Computed values

formula; space group; functional; Sn-site bond length averaged over the 4 nearest neighbours [Å]
monoclinic LiCaHSnO4; P21; GGA-PBEsol; 1.971
SiSn; Pm; GGA-PBEsol; 2.668
monoclinic ordered Ge0.8Sn0.2; C2/m; GGA-PBEsol; 2.625
Sn2CO6; C2; GGA-PBEsol; 1.992
GeSn2N4; P21/m; GGA-PBE; 2.041
monoclinic ordered MgSn0.5Si0.5O3; Cc; GGA-PBEsol; 1.958
ZnIn4SnN6; Cm; GGA-PBE; 2.099
monoclinic ordered Sn0.125Si0.875; Pm; GGA-PBE; 2.559
monoclinic Ge5Sn7; Cm; GGA-PBEsol; 2.720